According to DFT (LDA), the (010) surface of HfSn2SiO8 (space group Immm) (9.8 Å film) (remark: doubtful: it includes the strain energy of another functional's geometry) has a surface energy of 1.22 J/m². At the DFT-r2SCAN level, Rb4IrO4 (space group I4/m, No. 87) (remark: not the ground state) shows a largest spin moment on one atom of 1.366 μB. According to r2SCAN+SOC, HfTaGe (space group P4/nmm) has a density of states within about 0.2 eV of the Fermi level of 0.368 states/eV per atom. At the DFT-PBEsol level, N-site O (site 5 of 6) in BaWN3 (space group P1, No. 1) (substituted fraction x = 1/18) shows a substitution energy of -2.93 eV. At the DFT-HSE06 level, CoCu3 (space group P-6m2) shows a density of states within about 0.2 eV of the Fermi level of 0.267 states/eV per atom, a spin polarisation near the Fermi level of -11.03 % and a largest spin moment on one atom of 2.104 μB. At the PET-OMat-S (machine-learned potential) level, WFeIr2 (space group I4/mmm, No. 139) shows a shear modulus (Hill average) of 145.4 GPa, a Young's modulus (Hill average) of 354.4 GPa, an elastic constant C11 of 301.9 GPa, an elastic constant C12 of 110.2 GPa, an elastic constant C13 of 179.5 GPa and an elastic constant C33 of 413.3 GPa. According to DFT-PBEsol, Al-site Ni (site 2 of 2) in MgZr12Al3 (space group P4/mmm, No. 123) (substituted fraction x = 1/6) has a substitution energy of 1.42 eV. At the PBEsol+DMFT level, the (110) surface plane of Ir4CoAl5 (space group P4/mmm, No. 123) (8.4 Å slab) shows a largest lasting moment of a d shell in the paramagnet of 0.308 μB, a largest instantaneous moment of a d shell of 1.404 μB and a mass enhancement of the quasiparticles of 1.202.